First-principles data

ion-pair production in the gas phase (e + AgCl(C₂H₄) → Ag(C₂H₄)⁺ + Cl⁻ + e) by PBE0-D3(BJ)//ωB97X-D3(BJ) (remark: not checked against measurements) -> thermodynamic threshold energy at 0 K 6.73 eV
β-Si₃N₄(0001) surface with OH and NH densities of 6.0 and 6.0 nm⁻², respectively, butanethiol adsorbed, supercell area 1.50 nm², p_gas = 10 Pa by transition-state theory on optB88-vdW//r²SCAN+rVV10 (remark: not checked against measurements; the slab has a lower form) -> log10 of the equilibrium fractional coverage by the intact molecule at 250 °C, ignoring reactions -6.9
4H-polytype SiC(112̄0) covered by H, neutral B atom on Si's site, cell cross-section 1.07 nm² parallel to the surface by r²SCAN+rVV10 (remark: includes a rearrangement of the surface) -> average bond distance ⟨r⟩ to the surrounding host atoms for B in the second atomic plane 1.63 Å
hydrogen interstitial (H_i) in a-In-Ga-Zn-O with In:Ga:Zn = 4:1:1, EF at the CBM, referenced to ½H₂ by r2SCAN meta-GGA (remark: a learned potential made the glass; the activation energy is too high, to judge by measurements) -> standard deviation over samples of the lowest formation energy plus long-range migration barrier, charge +1 0.07 eV